DFT results

| Formula | Case | Method | Remark | Result |
|---|---|---|---|---|
| amorphous SiO2 with 4.1×10¹⁴ OH/cm² | reaction O-H* + HfCl4 → O-HfCl3* + HCl at a full inhibitor layer of phenol (bound by phenol + OH* → C6H5O* + H2O; 4.1 per nm²), less one molecule per cell,, 1.45 nm² surface unit cell, gas-phase pressure of 10 Pa | transition-state theory on HSE06-D3(BJ)//r²SCAN+rVV10 | not checked against measurements; one patch of a glass that a learned potential made; the slab has a lower form; with estimated vibrations | log10 of net reaction events per site per second at 150 °C, disregarding competing reactions -9.8; log10 of net reaction events per site per second at 250 °C, disregarding competing reactions -8.2; log10 of net reaction events per site per second at 350 °C, disregarding competing reactions -7.0 |
| amorphous HfO2 with 6.7×10¹⁴ OH/cm² | reaction C4H11O3Si* + H* → C4H10 + H2O3Si* at a full inhibitor layer of butyltrihydroxysilane (bound by Si(nBu)(OH)3 + OH* → SiC4H11O3* + H2O; 4.2 per nm²), 1.19 nm² surface unit cell | ωB97M-V//r²SCAN+rVV10 | r2SCAN+rVV10 missed its lab check on layers' densities and losses; one patch of a glass that a learned potential made; other bonds change too | E_rxn, adsorbed final state 0.24 eV; ΔE_rxn to the separated products 0.46 eV; desorption energy E_des of the gas-phase product 0.22 eV |
| bare TiN(100) | full inhibitor layer of benzaldehyde (bound by benzaldehyde → benzaldehyde*), 1.78 nm² cell, 2.2 molecules per nm² | r²SCAN+rVV10 | some of the full layer's molecules are radicals | work function Φ 3.71 eV |
| bare (110) face of tungsten | tetrakis(dimethylamido)molybdenum adsorbed on a full inhibitor layer of aniline (bound by aniline → C6H6N* + ½ H2; 2.7 per nm²), less one molecule per cell,, 1.48 nm² surface unit cell | rev-vdW-DF2//r²SCAN+rVV10 | not checked against measurements; its electronic state is in doubt | molecular E_ads, negative for exothermic adsorption -0.83 eV |
| bare (111) face of copper | reaction [C2H3O2]* + Ru(chd)(CO)3 → [C2H3O2]Ru(chd)(CO)2* + CO (Ru(chd)(CO)3 = tricarbonyl(1,3-cyclohexadiene)ruthenium) at a full inhibitor layer of acetic acid (bound by AcOH → C2H3O2* + ½ H2; 6.7 per nm²), 1.48 nm² surface unit cell | r²SCAN+rVV10 | not checked against measurements | reaction energy to the adsorbed products, relative to the separated reactants 1.14 eV; energy of the separated products relative to the separated reactants 1.15 eV |